First-principles data

1. Co2VGe in Fm-3m: r²SCAN shear modulus 90.4 GPa, Young's modulus 239 GPa
2. WIBr2 in Amm2: HSE06+D3 volume 29.5 Å³ per atom